DFT results

crystal, symmetry, functional, remark, ΔH_mix relative to Mg2Zr2Zn (I4/mmm) and Mg2Zr2Cd (I4/mmm) [meV per atom]
orthorhombic ordered Mg2Zn0.5Cd0.5Zr2, #65, DFT-LDA, doubtful: it includes the strain energy of another functional's geometry, 13.89